An S atom (in OS; bonded to O, and to 2 Cu of the surface) of reacted SOCl2 (split into OS (on Cu) and 2 × Cl (on Cu)) on bare Cu(111) (coverage 1.14 per nm²) was studied in RPBE ΔSCF on r2SCAN+rVV10 geometries (remark: not checked against measurements; other products may be lower), where its core-level S 2p3/2 binding-energy shift (relative to S bonded to O and 2 Cl in gaseous SOCl2, after adding the adsorbate-free surface's work function) equals -7.18 eV.
An S atom (in Cl2HMoOS; bonded to H and Mo; accepting an H bond from O) of the adsorbed product of the step O-MoOCl3* + H2S → O-MoOCl2(SH)* + HCl (earlier: MoOCl4 binds at O-H and loses Cl as HCl) on α-cristobalite SiO2(101) surface with 4.9 single silanol groups per nm² (areal coverage of 0.61 per square nanometer) was studied in HSE06 ΔSCF on r2SCAN+rVV10 geometries (remark: not checked against measurements; the product may have lower forms), where its core-level S 2p3/2 binding-energy shift (relative to S bonded to 2 H in gaseous H2S) equals -1.74 eV.
Within HSE06 ΔSCF on r2SCAN+rVV10 geometries, an S atom (in C2H5S; bonded to C, and to Al of the surface; accepting 2 H bonds from O) of the adsorbed product of the step OH* + EtSH → SEt* + H2O on (0001)-oriented α-Al2O3 with its surface hydroxylated to 15.3 bridging OH per nm² (areal coverage of 0.73 per square nanometer) (remark: not checked against measurements; the product may have lower forms) is found to have a core-level S 2p3/2 binding-energy shift (relative to S bonded to H and C in gaseous EtSH) of -3.88 eV.
An S atom (in C2H5S; bonded to C, and to 2 La of the surface; accepting an H bond from O) of the adsorbed product of the step OH* + EtSH → SEt* + H2O on hydroxyl-covered hexagonal La2O3(0001) bearing 10.0 OH groups per square nanometer (areal coverage of 0.83 per square nanometer) was studied in PBEsol ΔSCF on r2SCAN+rVV10 geometries (remark: not checked against measurements; one of several forms of this termination; the surface is metastable, as it has a lower form; the product may have lower forms; a little less sure, as it converged slowly), where its core-level S 2p3/2 binding-energy shift (relative to S bonded to H and C in gaseous EtSH) equals -4.06 eV.
An S atom (in F3S; bonded to 3 F, and to 3 Ir of the surface) of reacted SF4 (split into F3S (on Ir) and F (on Ir)) on Ir(111) (clean surface) (areal coverage of 0.98 per square nanometer) was studied in r2SCAN ΔSCF on r2SCAN+rVV10 geometries (remark: not checked against measurements; other products may be lower), where its core-level S 2p3/2 binding-energy shift (relative to S bonded to 4 F in gaseous SF4, after adding the adsorbate-free surface's work function) equals -5.72 eV, its initial-state part of the S 2p3/2 shift (relative to S bonded to 4 F in gaseous SF4, after adding the adsorbate-free surface's work function) equals -0.99 eV and its final-state (screening) part of the S 2p3/2 shift (relative to S bonded to 4 F in gaseous SF4, after adding the adsorbate-free surface's work function) equals -4.73 eV.
Within r2SCAN ΔSCF on r2SCAN+rVV10 geometries, an S atom (in CH4O2S, which has no bond to the surface; bonded to 2 O and C) of reacted MeSO3H (split into CH4O2S (with no bond to the surface) and O (on Si)) on Si(100)-(2×1):H,OH with one of each on every dimer and all OH along the same edge of the row (areal coverage of 0.85 per square nanometer) (remark: not checked against measurements; other products may be lower) is found to have a core-level S 2p3/2 binding-energy shift (relative to S bonded to 3 O and C in gaseous MeSO3H) of -4.12 eV, an initial-state part of the S 2p3/2 shift (relative to S bonded to 3 O and C in gaseous MeSO3H) of -2.53 eV and a final-state (screening) part of the S 2p3/2 shift (relative to S bonded to 3 O and C in gaseous MeSO3H) of -1.59 eV.
An S atom (bonded to 2 H, and to 2 Mo of the surface) of intact adsorbed H2S on bare Mo(110) (coverage 0.89 per nm²) was studied in PBEsol ΔSCF on r2SCAN+rVV10 geometries (remark: not checked against measurements; at best metastable, as a reacted form is lower), where its core-level S 2p3/2 binding-energy shift (relative to S bonded to 2 H in gaseous H2S, after adding the adsorbate-free surface's work function) equals -1.28 eV.